First-principles data

Crystal & Space group & System & Functional & Remark & Result & experimental value \\
\hline
orthorhombic BaO₆SrTiZr & Pmmm & - & rSCAN & doubtful: it includes the strain energy of another functional's geometry & Ba₂ZrTiO₆–Sr₂ZrTiO₆ mixing energy (P4/mmm endmembers as reference) 3.217 meV/atom & - \\
(0001)-oriented Na3As-type Na₃Sb surface & - & 14.3 Å film & PBE & - & electron affinity (EA) 2.32 eV & Na3Sb (P63/mmc): electron affinity = 2.1 eV \\
monoclinic Al₂GaN₄Sc & Cm & - & PBEsol & - & crystal density 4.997 g cm⁻³; mean nearest-neighbor separation 2.049 angstrom; cell length a 9.824 angstrom; unit-cell parameter b 2.985 angstrom; unit cell dimension c 5.174 angstrom; β (conventional cell) 100.2 deg & - \\
(110)-oriented rock-salt CTi surface & Fm3̄m & 7.7 Å film & LDA & - & N(E) within ~0.2 eV of E_F 0.450 states/eV per atom & - \\